1. F-43m ZnS(110) on P2/c LuTaO4(010): r²SCAN+rVV10 with HSE06 band edges valence band offset of ZnS with respect to LuTaO$_{4}$ 2.55 eV, conduction band offset of ZnS with respect to LuTaO$_{4}$ 0.25 eV
2. SiO$_{2}$(001) (P4$_{1}$2$_{1}$2) with a Bi$_{4}$Si$_{3}$O$_{12}$(100) overlayer: r²SCAN+rVV10 with HSE06 band edges valence band offset of Bi$_{4}$Si$_{3}$O$_{12}$ with respect to SiO$_{2}$ 1.96 eV
3. P(010) with a BeAl$_{2}$O$_{4}$(100) overlayer: r²SCAN+rVV10 with HSE06 band edges valence band offset of BeAl$_{2}$O$_{4}$ with respect to P -1.93 eV, conduction band offset of BeAl$_{2}$O$_{4}$ with respect to P 6.08 eV
4. Bi$_{4}$Ge$_{3}$O$_{12}$(110) with a cubic GaN(110) overlayer: r²SCAN+rVV10 with HSE06 band edges valence band offset of GaN with respect to Bi$_{4}$Ge$_{3}$O$_{12}$ 1.43 eV
5. AgAlSe$_{2}$(110) with an AgInS$_{2}$(110) overlayer, fit 2: r²SCAN+rVV10 (remark: not checked against measurements) valence band offset of AgInS$_{2}$ with respect to AgAlSe$_{2}$ 0.00 eV, conduction band offset of AgInS$_{2}$ with respect to AgAlSe$_{2}$ -0.99 eV
6. ZnTe(100) with a CuAlTe$_{2}$(001) overlayer, fit 2: r²SCAN+rVV10 (remark: not checked against measurements) valence band offset of CuAlTe$_{2}$ with respect to ZnTe 0.43 eV, conduction band offset of CuAlTe$_{2}$ with respect to ZnTe 0.41 eV
7. SrMg$_{2}$As$_{2}$(0001) with a Gd$_{3}$BiO$_{3}$(001) overlayer: r²SCAN+rVV10 with HSE06 band edges (remark: 4f levels left out) valence band offset of Gd$_{3}$BiO$_{3}$ with respect to SrMg$_{2}$As$_{2}$ 1.20 eV, conduction band offset of Gd$_{3}$BiO$_{3}$ with respect to SrMg$_{2}$As$_{2}$ -0.04 eV
8. cubic CdS(110) with a BAs(110) overlayer: r²SCAN+rVV10 with HSE06 band edges valence band offset of BAs with respect to CdS 1.74 eV, conduction band offset of BAs with respect to CdS 1.38 eV
9. BaMg$_{2}$Bi$_{2}$(10-11) with a Cu$_{2}$ZnSiS$_{4}$(010) overlayer: r²SCAN+rVV10 with HSE06 band edges valence band offset of Cu$_{2}$ZnSiS$_{4}$ with respect to BaMg$_{2}$Bi$_{2}$ -2.01 eV, conduction band offset of Cu$_{2}$ZnSiS$_{4}$ with respect to BaMg$_{2}$Bi$_{2}$ 0.12 eV
10. PrAlO$_{3}$(10-14) with a rhombohedral LaAlO$_{3}$(11-20) overlayer: r²SCAN+rVV10 with HSE06 band edges (remark: 4f levels left out) valence band offset of LaAlO$_{3}$ with respect to PrAlO$_{3}$ 0.19 eV, conduction band offset of LaAlO$_{3}$ with respect to PrAlO$_{3}$ -0.01 eV
11. SrMg$_{2}$N$_{2}$(0001) with an Y$_{3}$TaO$_{7}$(110) overlayer: r²SCAN+rVV10 with HSE06 band edges valence band offset of Y$_{3}$TaO$_{7}$ with respect to SrMg$_{2}$N$_{2}$ -2.35 eV, conduction band offset of Y$_{3}$TaO$_{7}$ with respect to SrMg$_{2}$N$_{2}$ -0.23 eV
12. ScAlN$_{2}$(010) [wurtzite (10-10)] with a KLaO$_{2}$(10-14) overlayer: r²SCAN+rVV10 with HSE06 band edges valence band offset of KLaO$_{2}$ with respect to ScAlN$_{2}$ -1.99 eV, conduction band offset of KLaO$_{2}$ with respect to ScAlN$_{2}$ -1.07 eV
13. F-43m CdTe(110) on P42/mnm MnF2(100): r²SCAN+rVV10 with HSE06 band edges valence band offset of CdTe with respect to MnF$_{2}$ 1.77 eV, conduction band offset of CdTe with respect to MnF$_{2}$ -1.75 eV
14. cubic CdS(110) with an InGaP$_{2}$(100) [zincblende (110)] overlayer: r²SCAN+rVV10 (remark: not checked against measurements) valence band offset of InGaP$_{2}$ with respect to CdS 0.86 eV, conduction band offset of InGaP$_{2}$ with respect to CdS 0.72 eV
15. Fm-3m Tl2PtCl6(100) on Pbca HfO2(001): r²SCAN+rVV10 with HSE06 band edges valence band offset of Tl$_{2}$PtCl$_{6}$ with respect to HfO$_{2}$ 1.30 eV, conduction band offset of Tl$_{2}$PtCl$_{6}$ with respect to HfO$_{2}$ -2.15 eV
16. RuSi(100) with a TiO$_{2}$(100) (P4$_{2}$/mnm) overlayer: r²SCAN+rVV10 with HSE06 band edges valence band offset of TiO$_{2}$ with respect to RuSi -2.64 eV, conduction band offset of TiO$_{2}$ with respect to RuSi 0.04 eV
17. Lu$_{2}$Si$_{2}$O$_{7}$(010) with a HfS$_{2}$(0001) overlayer: r²SCAN+rVV10 with HSE06 band edges valence band offset of HfS$_{2}$ with respect to Lu$_{2}$Si$_{2}$O$_{7}$ -0.27 eV, conduction band offset of HfS$_{2}$ with respect to Lu$_{2}$Si$_{2}$O$_{7}$ -5.15 eV
18. I-42d ZnGeAs2(100) on I-42d ZnSnP2(100), fit 2: r²SCAN+rVV10 with HSE06 band edges (remark: not checked against measurements) valence band offset of ZnGeAs$_{2}$ with respect to ZnSnP$_{2}$ 0.47 eV, conduction band offset of ZnGeAs$_{2}$ with respect to ZnSnP$_{2}$ -0.23 eV
19. GaAs(110) with a Ga$_{2}$AsP(100) [zincblende (110)] overlayer: r²SCAN+rVV10 (remark: not checked against measurements) valence band offset of Ga$_{2}$AsP with respect to GaAs -0.20 eV, conduction band offset of Ga$_{2}$AsP with respect to GaAs 0.27 eV
20. InGaSb$_{2}$(100) [zincblende (110)] with an AgI(110) overlayer, fit 3: hybrid DFT (HSE06) (remark: this method missed its lab check) valence band offset of AgI with respect to InGaSb$_{2}$ -0.97 eV, conduction band offset of AgI with respect to InGaSb$_{2}$ 1.19 eV
21. P-4m2 InGaP2(001) [zincblende (100)] on I-42d ZnSiAs2(100), fit 4: hybrid DFT (HSE06) (remark: not checked against measurements) valence band offset of InGaP$_{2}$ with respect to ZnSiAs$_{2}$ -0.25 eV, conduction band offset of InGaP$_{2}$ with respect to ZnSiAs$_{2}$ -0.14 eV
22. GaP(110) with an YAlO$_{3}$(001) overlayer: r²SCAN+rVV10 with HSE06 band edges valence band offset of YAlO$_{3}$ with respect to GaP -3.52 eV, conduction band offset of YAlO$_{3}$ with respect to GaP 1.62 eV
23. P63/mmc MoSe2(0001) on I-42d CuBS2(110): r²SCAN+rVV10 with HSE06 band edges valence band offset of MoSe$_{2}$ with respect to CuBS$_{2}$ 0.82 eV, conduction band offset of MoSe$_{2}$ with respect to CuBS$_{2}$ -0.51 eV
24. BiO$_{2}$(100) with an InGaO$_{3}$(0001) overlayer: r²SCAN+rVV10 with HSE06 band edges valence band offset of InGaO$_{3}$ with respect to BiO$_{2}$ -0.25 eV, conduction band offset of InGaO$_{3}$ with respect to BiO$_{2}$ 0.74 eV